First-principles data

interface of GaP with InGaP (In content 12.5%) on In0.125Ga0.875P(001) / HSE06+SOC / conduction band offset ΔEc (positive if lower in GaP): 0.108 eV / valence band offset ΔEv (positive if lower in In0.125Ga0.875P): 0.021 eV / calculated band gap of GaP: 2.069 eV / calculated band gap of In0.125Ga0.875P: 2.197 eV
Pca21 CoAsS(010) deposited on P4/nmm PbClF(001) / r²SCAN+rVV10 / work of separation: 0.84 J/m2 / d_min (film–substrate): 2.43 angstrom / potential step due to the interface dipole: 0.28 eV
W(110) on LaScO3(001) (orthorhombic perovskite structure) / r²SCAN+rVV10 / interface distance d_int: 1.46 angstrom
monolayer PtTe2 in contact with Au(111) / r²SCAN+rVV10 / unrelaxed work of separation W_sep: 0.965 J/m2 / vertical distance between the monolayer and the surface: 2.666 angstrom / WF of the contact: 5.201 eV / vacuum level (VL) shift due to the added sheet: -0.665 eV
amorphous Ta0.6La0.4O1.8N0.2 on Si / r2SCAN (remark: a learned potential made the glass; this method failed its lab check) / density ρ of the insulating film: 7.011 g/cc / insulator ε∞: 4.185
Fdd2 Ag2O3(010) grown on I41/a BaWO4(101) / r²SCAN+rVV10 with HSE06 band edges / valence band offset ΔEv (positive if lower in BaWO4): 1.34 eV / conduction band offset ΔEc (positive if lower in BaWO4): -3.18 eV
interface of β-Al1.25In0.5Ga0.25O3 with β-(Al0.75In0.25)2O3 on β-Al0.5Ga1.5O3(001) / a dielectric-dependent hybrid+SOC / conduction band offset ΔEc (positive if lower in β-Al1.25In0.5Ga0.25O3): 0.372 eV / calculated band gap of β-Al1.25In0.5Ga0.25O3: 5.603 eV / calculated band gap of β-(Al0.75In0.25)2O3: 6.140 eV
I4/mmm Ba2ZnN2(101) deposited on P-3m1 Nd2O2S(0001) / r²SCAN+rVV10 / work of separation: 0.82 J/m2 / d_min (film–substrate): 2.47 angstrom / potential step due to the interface dipole: -2.86 eV